When AcPt in Fm-3m is calculated with GGA-PBE, the density is 11.66 g/cm³, the energy above competing phases is -116 meV/atom, the cohesive energy is 5.76 eV/atom and the states at Fermi level is 0.49 per eV per atom.
We ran PET-MAD, on structures that it relaxed and DFT didn't on the (112) surface of LaIr2SiAs in #129 (remark: on (112), nearest to Ir and Si) and found that its barrier to splitting gaseous N2 by a learned potential, which relaxed the structures is 2.08 eV, its barrier to splitting adsorbed N2 by a learned potential, which relaxed the structures is 2.60 eV, its transition-state energy for splitting N2 by a learned potential, which relaxed the structures is 2.08 eV and its energy of N2's fragments side by side by a learned potential, which relaxed the structures is 0.41 eV.
We ran GGA-PBE on the (100) surface of Ti2Ta in #139 and found that its surface energy is 1.82 J/m².
We ran HSE on zirconium nitride fluoride in #166 and found that its theoretical band gap is 3.19 eV.
We ran r²SCAN on Ti3IrGa5 in #189 and found that its density is 8.04 g/cm³, its cohesive energy is 4.47 eV/atom and its states at Fermi level is 0.368 per eV per atom.
When ThGe(PO4)2 in Pc (no spin) is calculated with r²SCAN, the volume is 12.9 Å³ per atom.
We ran HSE on NaScS2 in #166 and found that its theoretical band gap is 2.74 eV.
We ran r²SCAN on wurtzite GeSi in P63mc and found that its density is 3.93 g/cm³, its energy above competing phases is 28 meV/atom and its cohesive energy is 4.25 eV/atom.
We ran r²SCAN on GdPdTl in #189 and found that its density is 11.45 g/cm³, its energy above competing phases is -38 meV/atom, its cohesive energy is 4.09 eV/atom and its states at Fermi level is 0.55 per eV per atom.
When InZrTe2 in R3m is calculated with r2SCAN+rVV10, the formation energy is -0.72 eV per atom.
We ran r2SCAN+rVV10 on Rb2Sr6Pd in #164 and found that its density is 2.69 g/cm³, its cohesive energy is 2.07 eV/atom and its states at Fermi level is 0.49 per eV per atom.
When Hf4Zn2C3 in R-3m is calculated with GGA-PBEsol, the density is 11.44 g/cm³ and the states at Fermi level is 0.37 per eV per atom.
When Zr3AlC2 MAX phase is calculated with GGA-PBEsol, the magnetic moment is 0.00 μB per atom.
We ran r²SCAN on Tb6Ni2Sn in #71 (remark: 4f moments left out) and found that its magnetic moment is 0.00 μB per atom.
We ran r²SCAN on Zr3Pd7 in #47 (NM calculation) and found that its density is 10.29 g/cm³, its cohesive energy is 5.33 eV/atom and its states at Fermi level is 0.472 per eV per atom.
As measured, CdSiAs2 (I-42d) has a density of 5.12 g/cm³ (chalcopyrite, X-ray density, X-ray diffraction). When chalcopyrite cadmium silicon diarsenide is calculated with r2SCAN+rVV10, the density is 5.09 g/cm³, the energy above competing phases is -48 meV/atom and the cohesive energy is 3.26 eV/atom.
When SrAlSiH in P3m1 is calculated with r2SCAN+rVV10, the formation energy is -0.54 eV per atom.
When the (001) surface of CsCaAl4Ge4 in #123 is calculated with GGA-PBE, the work function is 1.27 eV.
We ran r²SCAN on AlVMoO7 in #2 and found that its theoretical band gap is 3.32 eV.
We ran r²SCAN on EuNi2Ge2 in #139 and found that its largest atomic moment is 6.71 μB, its magnetisation is 0.00 T, its size of the spin polarisation at Fermi level is 0.0 % and its lead of parallel spins over the best other order is -14 meV per magnetic atom.
When ScIr4In4 in R-3m is calculated with r²SCAN, the magnetic moment is 0.00 μB per atom.
When Pd9B in R-3 is calculated with r²SCAN, the density is 11.24 g/cm³, the energy above competing phases is 12 meV/atom, the cohesive energy is 4.44 eV/atom and the states at Fermi level is 1.16 per eV per atom.
When CaMgCl4 in #10 is calculated with r2SCAN+rVV10, the formation energy is -2.48 eV per atom.
When köttigite (Zn3(AsO4)2·8H2O) is calculated with r2SCAN+rVV10, the formation energy is -1.26 eV per atom.
When CsNb2S4 in #187 is calculated with r²SCAN, the volume is 24.8 Å³ per atom.
When TaO(AsO4) in P4/n is calculated with r2SCAN+rVV10, the density is 6.57 g/cm³, the energy above competing phases is -57 meV/atom and the cohesive energy is 5.92 eV/atom.
We ran our DFT code (PBEsol) on Si: silicon with 1 As and 2 Ga added, and 1 Si removed, structure aebfbc and found that its energy from the start is -0.38 eV.
We ran r²SCAN on Co2ZrPb in #225 and found that its density is 10.80 g/cm³, its energy above competing phases is 104 meV/atom, its cohesive energy is 4.59 eV/atom and its states at Fermi level is 0.20 per eV per atom.
When Li2Ca2O3 in #166 is calculated with r²SCAN, the density is 2.96 g/cm³, the energy above competing phases is 13 meV/atom and the cohesive energy is 4.94 eV/atom.
We ran r²SCAN on GdLu2Cd3 in Cmcm and found that its volume is 25.7 Å³ per atom.
We ran VASP (PBEsol) on GaP doped to 10^18.5 cm⁻³ with carbon and heat-treated at 500 °C following growth at 1000 °C in 10^−2 bar of hydrogen with the anion chemical potential a fraction 0 of the way from the anion-poor to the anion-rich limit and found that its log10 of the holes per cm³ is 18.41, its acceptor level is 0.0392 eV and its supersaturation is 0.523 eV.
We ran r²SCAN on CaScO2Cl in #12 and found that its depth of the self-trapped hole's level is 1.94 eV and its hole self-trapping energy is 0.66 eV.